Computed values

compound; system; theory; remark; segregation energy from a substitutional site in bulk Al (negative if bound) (most stable site) [eV]
F at the Σ3 symmetric tilt boundary with (112) boundary plane and [1-10] tilt axis in fcc Al; Γ = 1/0.78 atoms/nm²; DFT-r2SCAN; this method missed its lab check; -0.53